With r2SCAN+rVV10, we obtain for a T-phase (P42/nmc) HfO2 (110) film with 8 layers of metal ions and vacuum on both sides (indexed with a = 3.6 Å, b = 3.6 Å, c = 5.2 Å, slab cell relaxed in plane, per-area values normalized to the as-cut area, no adsorbates) (remark: not checked against measurements) an average cation Bader charge in cation layer 7 (counted from the surface with the higher vacuum level) of 2.66 e and an average cation Bader charge in cation layer 8 (counted from the surface with the higher vacuum level) of 2.58 e.